{"formula": "cubic La4 O19 Pt6", "sg": "I23", "xc": "hybrid DFT (HSE06)", "magnitude of the largest Pt magnetic moment within atomic spheres [Bohr magnetons]": 0.14}
{"formula": "tetragonal O7 Pa1 Rb1 V2", "sg": "P4/mmm", "xc": "hybrid DFT (HSE06)", "magnitude of the largest V magnetic moment within atomic spheres [Bohr magnetons]": 0.69}
{"formula": "triclinic Ag2 Cl8 K1 Mo1", "sg": "P1̄", "xc": "hybrid DFT (HSE06)", "magnitude of the largest Mo magnetic moment within atomic spheres [Bohr magnetons]": 1.35, "magnitude of the largest Cl magnetic moment within atomic spheres [Bohr magnetons]": 0.25, "magnitude of the largest Ag magnetic moment within atomic spheres [Bohr magnetons]": 0.15}
{"formula": "monoclinic Nb2 O6 Y1", "sg": "C2/m", "xc": "hybrid DFT (HSE06)", "magnitude of the largest Nb magnetic moment within atomic spheres [Bohr magnetons]": 0.22}
{"formula": "triclinic F6 Hg1 In1", "sg": "P1̄", "xc": "hybrid DFT (HSE06)", "magnitude of the largest Hg magnetic moment within atomic spheres [Bohr magnetons]": 0.38, "magnitude of the largest F magnetic moment within atomic spheres [Bohr magnetons]": 0.15}
{"formula": "cubic Ni3 O1 Pt1", "sg": "Pm3̄m", "xc": "hybrid DFT (HSE06)", "magnitude of the largest Ni magnetic moment within atomic spheres [Bohr magnetons]": 1.16, "magnitude of the largest Pt magnetic moment within atomic spheres [Bohr magnetons]": 0.12}
{"formula": "PbV6O11", "sg": "Cc", "xc": "hybrid DFT (HSE06)", "magnitude of the largest V magnetic moment within atomic spheres [Bohr magnetons]": 1.51}
{"formula": "monoclinic Cl2 O1 Tc1", "sg": "C2/m", "xc": "hybrid DFT (HSE06)", "magnitude of the largest Tc magnetic moment within atomic spheres [Bohr magnetons]": 1.23}
{"formula": "rhombohedral Ce1 Co3 F12 Na2", "sg": "R3̄m", "xc": "hybrid DFT (HSE06)", "magnitude of the largest Co magnetic moment within atomic spheres [Bohr magnetons]": 2.60}
{"formula": "WP2O7", "sg": "P21", "xc": "hybrid DFT (HSE06)", "magnitude of the largest W magnetic moment within atomic spheres [Bohr magnetons]": 0.94}
{"formula": "monoclinic Ag2 Cu2 F7", "sg": "C2/m", "xc": "hybrid DFT (HSE06)", "magnitude of the largest Cu magnetic moment within atomic spheres [Bohr magnetons]": 0.79, "magnitude of the largest Ag magnetic moment within atomic spheres [Bohr magnetons]": 0.32}
{"formula": "cubic F6 Mn1 Np1", "sg": "Fm3̄m", "xc": "hybrid DFT (HSE06)", "magnitude of the largest Mn magnetic moment within atomic spheres [Bohr magnetons]": 4.27, "magnitude of the largest Np magnetic moment within atomic spheres [Bohr magnetons]": 2.58}